| Crystal | Symmetry | Functional | Calculated band-gap energy [eV] |
|---|---|---|---|
| LaNb₇O₁₂ | P2₁/c | DD-r2SCANH with spin-orbit coupling | 1.18 |